DFT results

[DFT (PBEsol)] monoclinic Cu2ZrTe3 (C2/m): formation energy = -0.50 eV/atom
[DFT (r2SCAN)] orthorhombic Rb2PtTe2 (Immm): formation energy = -0.97 eV/atom
[MACE-MPA-0 (machine-learned potential)] tetragonal Ti4Rh5Al (P4/mmm): formation energy = -0.83 eV/atom
[r2SCAN+D3(BJ)-ATM] trigonal InGeS3 (P-31m), free-standing 2D crystal, 1-layer: formation energy = -0.59 eV/atom
[DFT (r2SCAN)] BaSr2Zn (P4mm): formation energy = -0.09 eV/atom
[SevenNet-0 (machine-learned potential)] Cu4ZnHgSn2Se6Te2 (Cm): formation energy = -0.31 eV/atom
[DFT (r2SCAN)] tetragonal Mg2ZrSc5Ru4 (I4/mmm): formation energy = -0.53 eV/atom
[DFT-LDA] triclinic ZnCd3As4O14 (P1) (remark: doubtful: it includes the strain energy of another functional's geometry): formation energy = -1.45 eV/atom